MnCoGa (space group I4mm) was studied in hybrid DFT (HSE06) (remark: doubtful), where its lowest zone-centre optic mode frequency (negative when imaginary) equals 182.2 cm^-1.

Within DFT-PBEsol, rhombohedral Ca2PtBi3 (space group R32) (remark: doubtful: the cell and its end members may not have kept one structure) is found to have a ΔE_mix vs. P63/mmc CaBi and P63/mmc PtBi of 74.34 meV/atom.